Simulation summary

According to DFT (r2SCAN), La2Pd6GaB in Pmmn has a Re(ε) at 633 nm of -0.29 and an absorptive part ε2 of the complex permittivity for 633 nm light of 16.
According to DFT (r2SCAN), Au2 In3 Pt1 Y3 in No. 189 has a Re(ε) at 633 nm of 0.87 and an absorptive part ε2 of the complex permittivity for 633 nm light of 21.
According to DFT (r2SCAN), N1 Nb6 P2 in No. 12 has a Re(ε) at 633 nm of 1.7 and an absorptive part ε2 of the complex permittivity for 633 nm light of 26.
At the DFT (r2SCAN) level, Ag6Au5Sb in C2/m shows a Re(ε) at 633 nm of -16 and an absorptive part ε2 of the complex permittivity for 633 nm light of 11.
At the DFT (r2SCAN) level, Mn4 Ru1 Ta1 in No. 216 shows a Re(ε) at 633 nm of 6.8 and an absorptive part ε2 of the complex permittivity for 633 nm light of 35.
At the DFT (r2SCAN) level, C2 Mo1 Y2 in No. 136 shows a Re(ε) at 633 nm of 1.3 and an absorptive part ε2 of the complex permittivity for 633 nm light of 15.
According to r2SCAN+rVV10, Ca1 La1 Te2 in No. 166 has a Re(ε) at 633 nm of 3.4 and an absorptive part ε2 of the complex permittivity for 633 nm light of 2.1.
According to DFT (r2SCAN), Ge4 Pd3 Pt1 Y2 in No. 115 has a Re(ε) at 633 nm of -8.3 and an absorptive part ε2 of the complex permittivity for 633 nm light of 13.
At the DFT (r2SCAN) level, Pd3 Sc1 Zn2 in No. 65 shows a Re(ε) at 633 nm of 2.3 and an absorptive part ε2 of the complex permittivity for 633 nm light of 21.
According to DFT (r2SCAN), Ca2 Ir1 P4 Rh3 in No. 115 has a Re(ε) at 633 nm of -3.2 and an absorptive part ε2 of the complex permittivity for 633 nm light of 16.
According to DFT (r2SCAN), Al3 Ge2 Sc3 Zn1 in No. 189 has a Re(ε) at 633 nm of 12 and an absorptive part ε2 of the complex permittivity for 633 nm light of 29.
At the DFT (r2SCAN) level, C4 N1 Ti5 in No. 71 shows a Re(ε) at 633 nm of 11 and an absorptive part ε2 of the complex permittivity for 633 nm light of 15.
At the DFT (r2SCAN) level, SrLaAuZn in F-43m shows a Re(ε) at 633 nm of -6.3 and an absorptive part ε2 of the complex permittivity for 633 nm light of 17.
At the DFT (r2SCAN) level, C1 Cu1 Mn1 Y2 in No. 123 shows a Re(ε) at 633 nm of 3.3 and an absorptive part ε2 of the complex permittivity for 633 nm light of 12.
At the DFT (r2SCAN) level, Ge1 Ir2 Y2 in No. 15 shows a Re(ε) at 633 nm of 1.4 and an absorptive part ε2 of the complex permittivity for 633 nm light of 15.
According to DFT (r2SCAN), Fe1 Nb1 V1 in No. 74 has a Re(ε) at 633 nm of 4.6 and an absorptive part ε2 of the complex permittivity for 633 nm light of 37.